ordered In0.4Ga0.6N (I-4m2), under 2 GPa pressure / PBEsol / lowest zone-center optical phonon frequency (negative if imaginary) 84.17 cm-1
Y3Sc2InN6 (C2/m), +3.6% uniaxial strain along [010], other dimensions held / r²SCAN / lowest zone-center optical phonon frequency (negative if imaginary) -147.9 cm-1